Computed values

Within r²SCAN, an In atom (bonded to 5 O; 2.07 Å from the defect) at an O vacancy (charge +2; the missing O was bonded to 1 In and 2 Ga; nearest metals In at 2.1 Å, Ga at 2.6 Å, Ga at 2.7 Å, Ga at 2.8 Å and Zn at 3.0 Å) in amorphous form of InGaZnO$_{4}$ (remark: such values missed their lab check, which had only other elements; a learned potential made the glass; includes a lasting rearrangement of the glass) is found to have a quadrupole coupling C_Q of ¹¹⁵In of -176 MHz and a field-gradient asymmetry η of 0.87.